Computed values

[optB88-vdW] monoclinic BiSbSeTe2 (space group #10), sheet, layer count 2: hole effective mass mh* harmonically averaged over directions = 0.334 m_e
[LDA] monoclinic Bi2InSbS2Te4 (space group #6), sheet, layer count 2 (remark: doubtful): hole effective mass mh* harmonically averaged over directions = 0.373 m_e
[rev-vdW-DF2] rhombohedral Hf3SSe5 (space group #146): hole effective mass mh* harmonically averaged over directions = 0.303 m_e
[PBEsol] GaAl4P5 (space group Imm2): hole effective mass mh* harmonically averaged over directions = 0.316 m_e, G_VRH = 47.02 GPa, isotropic Young's modulus in the Voigt–Reuss–Hill (VRH) scheme = 119.4 GPa, Hill-averaged Poisson ratio = 0.270, empirically estimated Vickers hardness = 7.101 GPa
[PBE] orthorhombic CdHgZnTe3 (space group #44) (remark: doubtful: the gap is so narrow that the bands may be inverted): hole effective mass mh* harmonically averaged over directions = 0.061 m_e
[r2SCAN] orthorhombic Ti2SnO6 (space group #21) (remark: doubtful): hole effective mass mh* harmonically averaged over directions = 2.721 m_e
[r2SCAN] rhombohedral Al2PAs (space group #160): hole effective mass mh* harmonically averaged over directions = 0.307 m_e
[PBE] monoclinic Al4GeO8 (space group #12): hole effective mass mh* harmonically averaged over directions = 4.163 m_e
[LDA] tetragonal Sr2ZrSnO6 (space group #87) (remark: doubtful): hole effective mass mh* harmonically averaged over directions = 2.381 m_e
[PBEsol] rhombohedral In2GaAlO6 (space group #146): hole effective mass mh* harmonically averaged over directions = 1.659 m_e, G_VRH = 86.79 GPa, isotropic Young's modulus in the Voigt–Reuss–Hill (VRH) scheme = 224.1 GPa, single-crystal elastic constant C11 = 348.3 GPa, single-crystal elastic constant C12 = 157.6 GPa, single-crystal elastic constant C13 = 99.16 GPa
[PBE] trigonal Si6SnGe5 (space group #157) (remark: doubtful: the gap is so narrow that the bands may be inverted): hole effective mass mh* harmonically averaged over directions = 0.158 m_e
[r2SCAN] orthorhombic SnGeSeTe (space group #26): hole effective mass mh* harmonically averaged over directions = 0.307 m_e
[PBE+D3(BJ)] HfZrCl8 (space group P2) (remark: doubtful): hole effective mass mh* harmonically averaged over directions = 2.105 m_e
[r2SCAN+D3(BJ)] rhombohedral InTe (space group #160): hole effective mass mh* harmonically averaged over directions = 0.185 m_e; vs expt.: InTe (tetragonal, I4/mcm): hole mass 0.26 m_e
[PW91] rhombohedral ScAlO3 (space group #161): hole effective mass mh* harmonically averaged over directions = 1.099 m_e
[LAK] rhombohedral MoS2, sheet, layer count 2: hole effective mass mh* harmonically averaged over directions = 1.024 m_e
[PBE+D3(BJ)] monoclinic Sn7ZnO8 (space group #8), sheet, 1-layer slab: hole effective mass mh* harmonically averaged over directions = 5.334 m_e
[BLYP] orthorhombic Al2In2P2AsSb (space group #25) (remark: doubtful: the gap is so narrow that the bands may be inverted): hole effective mass mh* harmonically averaged over directions = 0.069 m_e
[vdW-DF-cx] monoclinic HfZrS4 (space group #10), sheet, layer count 2: hole effective mass mh* harmonically averaged over directions = 0.250 m_e
[PBE+D3] CsRb3Ga4S8 (space group C2): hole effective mass mh* harmonically averaged over directions = 1.727 m_e, mixing enthalpy with respect to C2/c CsGaS2 and C2/c RbGaS2 = 2.178 meV per atom
[LDA+U] orthorhombic ZrHfTi2O8 (space group #21) (remark: doubtful): hole effective mass mh* harmonically averaged over directions = 2.610 m_e
[PBEsol+D3(BJ)] rhombohedral Tl2O (space group #166) (remark: doubtful: the gap is so narrow that the bands may be inverted): hole effective mass mh* harmonically averaged over directions = 0.102 m_e
[LDA] hexagonal WS2 (space group #194), sheet, 1-layer slab: hole effective mass mh* harmonically averaged over directions = 0.419 m_e
[PBE] tetragonal Ag2AlF5 (space group #123) (remark: doubtful): hole effective mass mh* harmonically averaged over directions = 2.276 m_e
[PBE] rhombohedral InAl2GaO6 (space group #146) (remark: doubtful): hole effective mass mh* harmonically averaged over directions = 1.744 m_e
[r2SCAN] monoclinic YSc2Al3N6 (space group #8): hole effective mass mh* harmonically averaged over directions = 0.833 m_e, mixing enthalpy with respect to C2/m YSc5N6 and C2/m YAl5N6 = 103.8 meV per atom
[LDA] monoclinic In5GaAl2P6As2 (space group #8): hole effective mass mh* harmonically averaged over directions = 0.161 m_e, mixing enthalpy with respect to R3m Ga3AlP3As and R3m In3AlP3As = 8.399 meV per atom
[LDA] rhombohedral ScGeBiTe4 (space group #160), sheet, 1-layer slab: hole effective mass mh* harmonically averaged over directions = 0.364 m_e
[PBEsol] NaLiTaNbO6 (space group R3): hole effective mass mh* harmonically averaged over directions = 2.658 m_e
[revPBE] rhombohedral NaLiVBiO6 (space group #146) (remark: doubtful): hole effective mass mh* harmonically averaged over directions = 2.335 m_e
[PBE] monoclinic CaMgO4 (space group #14): hole effective mass mh* harmonically averaged over directions = 1.984 m_e
[PBE] monoclinic LiAg2Cu2Cl5 (space group #8) (remark: doubtful): hole effective mass mh* harmonically averaged over directions = 2.692 m_e